Simulation summary

| Crystal | Symmetry | Functional | Remark | Formation energy [eV/atom] |
|---|---|---|---|---|
| In2VO5 | Cmcm | r2SCAN | - | -2.04 |
| MgPb3S2Se2 | R3m | PET-MAD-S 1.6 (machine-learned potential) | - | -0.88 |
| MgZnGeSi2O8 | Cm | PBEsol | - | -2.32 |
| InAlSb2 | R3m | PET-OMat-S+D3(BJ) (machine-learned potential) | - | -0.03 |
| Ta5AlSi2 | I4/mcm | PET-OMAD-S (machine-learned potential) | - | -0.55 |
| SnWMoSe5S | Cm | PET-OMat-S (machine-learned potential) | doubtful: it includes the strain energy of another functional's geometry | -0.35 |
| Sr3AlGaAs4 | C2 | PET-OMAD-S+D3(BJ) (machine-learned potential) | - | -0.93 |
| NiCu2 | P-3m1 | HSE06 | doubtful: it includes the strain energy of another functional's geometry | 0.10 |
| CeAu4Zn2 | I4/mmm | WC | doubtful: it includes the strain energy of another functional's geometry | -0.48 |
| Cs4Re6Se13 | C2/c | PBEsol | - | -0.68 |
| TiMoSi | Pnma | r2SCAN+D3(BJ)-ATM | doubtful: it includes the strain energy of another functional's geometry | -0.67 |
| PtSn2Nb2S10 | Cm | PET-MAD-S 1.6+D3(BJ) (machine-learned potential) | - | -0.79 |
| vanadium tetraphosphide | C2/m | HSE06 | doubtful: it includes the strain energy of another functional's geometry | -0.40 |
| La3Ag2Zn | P4/mmm | HSE06 | doubtful: it includes the strain energy of another functional's geometry | -0.31 |
| Zr3GaO | Cmcm | LDA | doubtful: it includes the strain energy of another functional's geometry | -1.57 |
| Mo2Se3Te | Imm2 | r2SCAN+rVV10 | - | -0.62 |